Q: What does SCAN give for ordered ZnSe0.5S0.5 (space group Pmn2_1, No. 31) (remark: doubtful: it includes the strain energy of another functional's geometry)?
A: The heat of formation is -0.85 eV per atom.

Q: What does DFT (PBEsol) give for RhCu (space group R-3m, No. 166) (1/1 superlattice) (remark: doubtful)?
A: The density of states within about 0.4 eV of the Fermi energy is 1.133 states/eV per atom.

Q: What does rVV10 give for PtPdTe2Se2 (space group P2) (2 + 2 superlattice) (remark: doubtful: it includes the strain energy of another functional's geometry)?
A: The heat of formation is -0.25 eV per atom.

Task: estimate the rev-vdW-DF2 result for PdBrCl (space group Cc) (1 + 1 superlattice).
Answer: harmonic mean of the directional hole effective masses 1.808 m₀

Task: estimate the DFT (PBEsol) result for NiCoFe (space group I4mm, No. 107).
Answer: lattice constant a 2.455 Å, cell length c 10.63 Å, calculated density 8.999 g cm⁻³, average distance from each atom to its closest neighbor 2.450 Å and average distance between Fe and its 12 nearest neighbours 2.482 Å

Q: What does MACE-MPA-0 (machine-learned potential) give for AlScCu2O4 (space group P-3m1, No. 164) (1/1 superlattice)?
A: The bulk modulus B_0 is 136 GPa.

Task: estimate the r2SCAN+rVV10 result for Ni3Co3RuFe (space group P-4m2, No. 115) (1/1 superlattice) (remark: doubtful: it includes the strain energy of another functional's geometry).
Answer: heat of formation 0.01 eV per atom

Task: estimate the DFT (PBE) result for Sn2SSe (space group P4/mmm).
Answer: average volume per atom 26.4 Å^3/atom